According to r2SCAN meta-GGA, the δ-niobium mononitride (331) surface (top layer Nb, then N) has a work function of 4.15 eV. In the lab, NbN (Fm-3m) shows a work function of 4.72 eV (MOCVD film, few at.% C and O). At the r2SCAN+rVV10 level, the Ge2TeSe (100) surface (No. 6) (top layer Te, then Ge) shows a work function of 4.79 eV.